Computed values

We ran r2SCAN with semicore states on an O atom (bonded to 4 In at 2.18 to 2.30 Å) in indium zinc oxide (amorphous, 5 In per 1 Zn) (quenched structure 6, no defects) (remark: such values missed their lab check; a learned potential made the glass) and found that its NQCC C_Q for ¹⁷O is 1.77 MHz. When Sb on Si's site next to interstitial C in diamond cubic Si (Fd-3m) (in its lowest form at each charge) is calculated with HSE06, the minimum eigenvalue of the elastic dipole tensor P(q = +1), electron chemical potential at the VBM (positive for a defect that expands the host) is 3.6 eV, the middle eigenvalue of the elastic dipole tensor, charge state +1, EF at the valence band maximum (positive for lattice expansion) is 11.5 eV and the largest elastic dipole eigenvalue at charge +1, Fermi energy at the valence-band maximum (positive if the lattice expands) is 22.4 eV. When the V(Nb)–Ti(Nb) complex in niobium (Nb) (in the lowest-energy configuration along its migration path) is calculated with r²SCAN (remark: a rival form or path lies close; the same calculation in PBEsol missed its lab check), the relaxation volume is -8.8 Å^3. When the aqueous oxidation of the Ge-Sn bond of GeF3-SnH3 (a cluster model of GeSn) by HO2⁻ (3 further explicit waters, etchant at 1 mol/L, multistep oxidation) is calculated with ωB97M-V/C-PCM//B3LYP-D4 (remark: this method missed its lab check; no saddle was found, so a constrained structure stands in for it; in ωB97M-V/SMD it lies below a neighboring minimum, so is no barrier from that side), the ΔG of TS1 for Ge-O bond formation at 25 °C with respect to the separate reactants is 72.7 kJ mol⁻¹. When the etch step COF2(g) → COF (on 1 Ga and 1 O) + F (on 2 Ga), with the surface's Ga-O parted (COF2 breaking its C-F bond) on unpassivated β-Ga2O3 (010) surface (supercell cross-section 1.37 nm²) is calculated with HSE06-D3(BJ)//r2SCAN+rVV10 (remark: the surface is metastable, as it has a lower form), the computed electronic gap of the starting thin slab model, counting surface states is 3.06 eV, the vacuum-referenced highest occupied eigenvalue of the slab prior to the step is -7.21 eV, the E_LUMO (slab, before reaction, vs. vacuum) is -4.16 eV and the computed band gap of the thin slab with adsorbed products, including surface states is 3.04 eV. When the band of the skeletal bend at N bonded to two C and two W (mixed with the rock of CH3 bonded to N; symmetric W-N stretch of N bonded to two C and two W; the higher in wavenumber of 2 such; one mode per cell) at the reacting site after the step SiMe3(NMe2) → SiMe3* + NMe2* on half a monolayer of O in threefold-hollow sites on W(110), 2×1 (supercell cross-section 1.1 nm²) is calculated with r2SCAN+rVV10 (remark: the product may have lower forms), the relative weight of the specified vibration in the band is 50 %. We ran BEEF-vdW on rev-vdW-DF2 geometries on an ordered monolayer of the phosphonic acid C11H25O4P (R-PO(OH)2 → RPO3H* + H*, R = 11-hydroxyundecyl, H* on a surface anion) on clean rutile SnO2 (110) surface (remark: not checked against measurements; sensitive to the slab's thickness; a small difference, which magnifies errors; at one density or more, not every molecule is bonded to the surface; at one density or more, a proton has passed between the heads, so the equation gives their average form) and found that its reaction energy ΔEr per molecule inserted into the monolayer (from 3.11 to 4.66 molecules/nm², negative if downhill) is -1.6 eV. We ran r²SCAN on the V(Te)–In(Cd) complex in cadmium telluride (CdTe) (charge +1, atom: Cd with 3 Te at 2.76 to 2.77 Å, 3.5 Å from the defect) and found that its Cd Bader charge q (ground state) is 0.57 e and its change in Cd Bader charge relative to the perfect crystal is -0.03 e. When the reaction [Co(H2O)6]³⁺ + C6H4N3⁻ ⇌ [Co(C6H5N3)(OH)(H2O)4]²⁺ + H2O in aqueous solution (ligand, in any protonation state: benzotriazole) is calculated with ωB97M-V/C-PCM//B3LYP-D4 with no outer waters (remark: the same calculation in ωB97M-V/SMD missed its lab check), the log K for binding at 25 °C is 31.4. When the V(C)–Si(C) complex in cubic diamond (carbon) (charge +1, spin 1/2, about C2h symmetry, nucleus: C with 4 C at 1.53 to 1.54 Å, 4.44 Å from the atom with the most spin, mean of 4 alike) is calculated with DD-PBE0 on HSE06 geometries, the ¹³C isotropic hyperfine parameter a_iso is 2.79 MHz, the anisotropic ¹³C HFC A_aniso (A∥ = A_iso + 2A_aniso) is 0.85 MHz and the local spin population from Voronoi analysis is 0.005 electrons. When the ligand transfer O* + TiF4 → O-TiF3* + F*, which hands F to a top Al atom (originally bonded to 3 O) on bare amorphous Al2O3 (1.11 nm² cell) is calculated with transition-state theory on r2SCAN+rVV10 (remark: not checked against measurements; a higher saddle may lie on the way; one patch of a glass that a learned potential made), the log10 of the kinetic constant in s⁻¹ for the adsorbed molecule passing over the barrier at 150 °C is 6.1, the log10 of the kinetic constant in s⁻¹ for the adsorbed molecule passing over the barrier at 250 °C is 7.3 and the log10 of the kinetic constant in s⁻¹ for the adsorbed molecule passing over the barrier at 350 °C is 8.1. We ran r2SCAN+rVV10//rev-vdW-DF2 on the reaction Hf(NH2)CpCl3* → HfCpCl3* + NH2* on Hf/N-terminated HfN(100) (remark: the same calculation in rev-vdW-DF2 missed its lab check) and found that its activation energy from the adsorbed reactant is 1.02 eV. When the etch step (*O)SiF3 + Cl(g) → *O• + SiClF3(g) (Cl• breaking the last Si-O back bond, from the Si side; once the site has reacted with 1 HF) on am-SiO2 with 4.1 F per nm² of surface (four-coordinate silicon site, initial bond distances 1.56, 1.56 and 1.57 Å to fluorine and 1.60 Å to oxygen, 1.45 nm² cell) is calculated with transition-state theory on ωB97M-V//r2SCAN+rVV10 with a CCSD(T) cluster correction (remark: this method missed its lab check on barriers; one patch of a glass that a learned potential made; one site of one small amorphous model; semilocal DFT tends to lower or remove radicals' barriers; the products lie above the transition state; the surface is metastable, as it has a lower form), the log10 of the kinetic constant in s⁻¹ for the adsorbed molecule passing over the barrier at 25 °C is -14.6 and the log10 of the kinetic constant in s⁻¹ for the adsorbed molecule passing over the barrier at 250 °C is -3.2. When perovskite SrZrO3 with 2 Sn for Zr in 8 formula units (one quasi-random cell, stress-free, space group P21/m, pseudocubic axes a ≤ b ≤ c) is calculated with r2SCAN+rVV10 (remark: this method missed its lab check), the frequency of the a-polarised soft phonon is 122 cm^-1, the soft-mode frequency along the b axis is 145 cm^-1, the soft TO mode frequency for E ∥ c is 145 cm^-1, the soft-mode fraction of the ionic dielectric constant along a is 0.18, the proportion of the ionic dielectric response along b arising from the soft phonon is 0.10 and the relative contribution of the soft mode to the lattice dielectric constant along c is 0.16. When the reaction AsH2C(CH3)3(g) → AsHC(CH3)3* + H* (dissociative adsorption) at the two atoms of one dimer (bare As and bare As) on bare (001) face of AlAs with the β-type centered (4×4) reconstruction (dimer at the centre of its block, simulation cell of 1.28 nm²) is calculated with transition-state theory on rev-vdW-DF2//r2SCAN+rVV10 (remark: r2SCAN+rVV10 missed its lab check on barriers), the log10[k(400 °C)/s⁻¹], starting from the adsorbed state is 1.0, the log10[k(550 °C)/s⁻¹], starting from the adsorbed state is 3.2 and the log10[k(700 °C)/s⁻¹], starting from the adsorbed state is 4.7. We ran r²SCAN on interstitial Ir in amorphous BN with sp²-hybridized bonding (q = 0, mean over supercells) (remark: the glass is a bond-switching model; the guest binds to a flaw of the glass in some cells) and found that its Bader charge of Ir in the initial-state minimum before the hop is 0.04 e, its total spin magnetic moment at the initial NEB endpoint is 1 μ_B, its dNN(Ir) in the initial state of migration is 1.99 Å and its host strain energy at the start of the migration path is 0.70 eV. When V_O + 2 H near the a-ZrO2/a-Al2O3 interface (within non-crystalline Al2O3, 0.1 Å from interface no. 1) is calculated with r²SCAN (remark: one site in one model; the same calculation in HSE06 missed its lab check), the E(+2/0) − EV, with EV of amorphous ZrO2 is 2.84 eV. When gaseous W(vtms)(CO)4 (name: tetracarbonyl(vinyltrimethylsilane)tungsten) is calculated with ωB97M-V//ωB97X-D3(BJ), the energy of the rearranged cation relative to the cation at the neutral geometry is -0.31 eV and the E(anion, rearranged minimum) − E(anion, neutral geometry) is -1.09 eV. When a PKA on the B sublattice of boron nitride (BN) (h-BN structure, bonded to 3 N, 192-atom cell, 0 K, r2SCAN+rVV10 lattice parameters, PKA direction [1 -0.49 -0.51 -0.02] in four-index notation, 31° off-bond, 0.1 Å impact parameter on the B atom 2.5 Å ahead, individual trajectory, recoil energy 67.5 eV) is calculated with r2SCAN molecular dynamics, the number of B lattice sites left unoccupied is 0.00, the number of N lattice sites left unoccupied is 1, the final N_int + N_off-site + N_antisite is 4, the number of same-species replacements is 1 and the final PKA displacement is 1.0 Å. We ran HSE06 on r2SCAN geometries on an In atom (neighbours O at 2.16, 2.19, 2.21, 2.24 and 2.36 Å; H at 1.94 Å; nearest metal In at 2.96 Å; 1.94 Å from the defect) at interstitial H (charge -1; as H on metal; nearest metals In at 1.9 Å, In at 2.1 Å, In at 2.9 Å, In at 3.3 Å and In at 3.4 Å) in a-In2O3 (remark: such values missed their lab check, which had only other elements; a learned potential made the glass; usually not the lowest form at this charge) and found that its ¹¹⁵In nuclear quadrupole coupling constant (C_Q) is 217 MHz and its quadrupole asymmetry parameter η is 0.72. When the F(i)–Si(C) complex in 4H-silicon carbide (k configuration on the C sublattice, M(q = +3) = 0 μ_B, M(q = +2) = 1 μ_B) is calculated with HSE06 (remark: one charge is never the lowest (negative U); such values missed their lab check), the Franck–Condon shift dFC in charge state +3, from the geometry of charge state +2 is 1.55 eV, the Huang–Rhys factor S for relaxation in charge state +3 from the geometry of charge state +2 is 32, the ħΩ (charge +3, +3/+2 configuration coordinate) is 46 meV and the ħΩ (charge +2, +3/+2 configuration coordinate) is 38 meV. We ran PBEsol on rescaled r2SCAN geometries on (111) cleavage with Bi replacing Rh atoms at the fracture plane in rhodium (Rh) (Fm-3m, no. 225) (4.0 Bi atoms/nm² (1 per 4 primitive surface cells), charge-neutral supercell, cleaved between atomic layers 2.19 Å apart) (remark: the same calculation in r2SCAN missed its lab check) and found that its E_seg per Bi atom (bulk → relaxed cleavage surface, negative values weaken cohesion) is -2.48 eV and its relative change in relaxed work of separation with respect to the pure crystal is -32.7 %. We ran LDA on PBEsol geometries on randomly located carbon interstitial defects (C_i) in nickel monoaluminide (NiAl) (Pm-3m, no. 221) (6.1 for every 100 sites of the host lattice, starting from the site picked by a density functional theory search) (remark: the interstitials may not be on their most stable site; many interstitials left their starting site; a cell changed shape, which a film might not allow; not fully relaxed) and found that its energy shift per interstitial if initialised instead on the learned-potential site is 0.03 eV. When a surface Si atom (bonded to 3 N, and to Cl of the adsorbate; 0.3 Å above the adsorbate-free surface's top heavy atom; one of 2 alike) beside intact adsorbed BCl3 on bare (10-10) β-Si3N4 (adsorbate coverage of 0.76 per nm²) is calculated with r2SCAN ΔSCF on r2SCAN+rVV10 geometries (remark: its lab check passed, but had no case like this; at best metastable, as a reacted form is lower; a bond of the surface opens), the Si 2p3/2 core-level binding energy (CLBE, from the surface's pre-adsorption vacuum level, aligned to one measured peak) is 108.78 eV, the Si 2p3/2 binding energy shift relative to the substrate peak is 1.39 eV, the initial-state contribution to the substrate-referenced silicon 2p3/2 binding-energy shift is 1.39 eV and the core-hole screening contribution to the Si 2p3/2 BE shift relative to the substrate signal is 0.00 eV. We ran r²SCAN on an O atom (bonded to 3 Ga; 2.83 Å from the defect) at an O vacancy holding one H (charge -1; as H on metal; the missing O was bonded to 3 Ga; nearest metals Ga at 1.6 Å, Ga at 1.7 Å, Ga at 2.2 Å, Ga at 3.2 Å and Ga at 3.3 Å) in gallium zinc oxide (amorphous, 5 Ga per 1 Zn) (remark: such values missed their lab check; a learned potential made the glass; metals trap two of the electrons) and found that its NQCC C_Q for ¹⁷O is 6.12 MHz and its quadrupole asymmetry parameter η is 0.51. We ran ωB97M-V/SMD//B3LYP-D4 on the first intermediate in the aqueous cleavage of the Si-N bond of Si(NH2)F2-N(SiH3)2 (a cluster model of silicon nitride) by HO2⁻ (keeping its O-O bond) (3 further explicit waters, etchant at 1 mol/L, associative path; at this point: adduct) and found that its Wiberg bond order (WBO) of the silicon–nitrogen bond to the leaving group is 0.70, its intrinsic atomic orbital (IAO) charge on the Si center is 1.85 e, its IAO partial charge of the leaving nitrogen atom is -1.32 e and its Wiberg bond order of the new Si–O bond is 0.61. When interphase-boundary diffusion of B along the coincidence-matched Cu(111)/Ru(0001) interface (13:12 lattice match, 16.1° rotation, strains of -2.7% and -2.7% in Ru) is calculated with PBEsol (remark: the same calculation in r2SCAN missed its lab check; an idealized interface), the diffusion activation energy along [-101], including any defect formation is 0.80 eV, the diffusion activation energy along [1-21], including any defect formation is 0.80 eV, the minimum activation energy over directions, referenced to bulk diffusion is -0.18 eV and the segregation-corrected activation energy difference, Qgb + E_seg − Q_bulk (easiest direction) is -1.80 eV. When vanadium (V, which isn't a vacancy) on Al's site in InAlP2 (P-4m2) is calculated with HSE06 (remark: this method missed its lab check on levels), the ZPL energy for hole capture by the -1 charge state is 1.54 eV, the Franck–Condon shift for hole capture at charge -1 is 0.24 eV, the ⟨ħω⟩ (h⁺ capture, initial q = -1) is 33 meV, the lower bound to the Huang-Rhys S factor for hole capture at a centre in charge state -1 is 7.2, the classical NMP hole-capture barrier (initial charge state -1) is 1.79 eV and the free-to-bound emission peak (radiative hole capture, initial q = -1) is 1.30 eV. When cleavage on the (110) plane of TiO2 (I41/amd) (anatase structure, cut between atomic planes 1.34 Å apart, with Ti and O outermost on both sides) is calculated with PBEsol on rescaled r2SCAN geometries (remark: not checked against measurements), the rigid decohesion energy (sum over both surfaces, no relaxation) is 4.46 J/m^2 and the maximum traction under rigid separation (estimated at the r2SCAN peak-traction opening) is 32.0 GPa. When an orthorhombic (Pca2_1) Hf0.5Zr0.5O2(001) ferroelectric capacitor with Cu(111) electrodes at zero bias (8-cation-layer film, cation-ordered, fcc Cu electrodes strained to the film's lattice, monodomain, sharp interfaces, polarization referenced to the cubic fluorite phase) is calculated with RPBE on r2SCAN+rVV10 geometries (remark: not checked against measurements), the internal electric field along the film normal (positive along the polarization) is 4.8 MV/cm. We ran r2SCAN on HSE06 geometries on the F(O)–F(O) complex in C-type yttrium oxide (charge +1, spin 1/2, about C1 symmetry, nucleus: O with 4 Y at 2.19 to 2.33 Å, 2.19 Å from the atom with the most spin) (remark: this charge is never the stable one; in a test radical the isotropic part was over 25% off the all-electron value) and found that its ¹⁷O hyperfine coupling (Axx + Ayy + Azz)/3 is -15.6 MHz and its ¹⁷O dipolar hyperfine coupling T (A∥ = a_iso + 2T) is -2.56 MHz. We ran r2SCAN+rVV10//rev-vdW-DF2 on the reaction Si2H6* → SiH3SiH2* + H* on Ru(10-15) precovered with 2.4 Me-amd per nm² (1.69 nm² cell, Me-amd: N,N'-dimethylacetamidinate) (remark: the same calculation in rev-vdW-DF2 missed its lab check on clean surfaces' barriers; an adsorbate has partly split; an adsorbed state may be short-lived) and found that its reverse barrier height, Eb,rev, from products at infinite separation on the surface is 0.65 eV.